DFT results

According to PET-OMat-S (machine-learned potential), tetragonal ZnPt5Si (space group P4/mmm, tetragonal) has a bulk modulus B_0 of 197 GPa.
At the hybrid DFT (HSE06) level, Pt3Ir2Al (space group Cmmm) shows a formation enthalpy of -0.33 eV per atom.
At the GW (G₀W₀@r2SCAN) level, orthorhombic AgLaCaS2Se (space group Cmcm, orthorhombic) shows a calculated energy gap of 2.85 eV.
At the DFT-LDA level, rhombohedral In2KCsF6 (space group R3, rhombohedral) (+0.8% biaxial strain parallel to (10-10)) shows a calculated direct band gap of 3.235 eV.
According to mBJ, tetragonal MnCd4S4Se (space group I-4, tetragonal) (ferromagnetically ordered) has a magnetic moment of 0.50 Bohr magnetons per atom.
According to PBEsol+D3(BJ), C6H2B2Cl2S4 (space group P-1) (remark: doubtful) has a CBM effective mass of 2.94 mₑ.
At the DFT (r2SCAN) level, trigonal Zn5Hg3S5Se3 (space group P3m1, trigonal) shows a calculated direct band gap of 0.168 eV.
According to DFT (r2SCAN), rhombohedral Ga2NiCo4Cu (space group R-3m, rhombohedral) has a theoretical density of 9.120 g/cm^3, an average distance from each atom to its closest neighbor of 2.438 Å, a unit cell dimension a of 4.001 Å, a unit-cell edge length c of 19.60 Å and a mean bond length between the Cu site and its 8 nearest neighbours of 2.452 Å.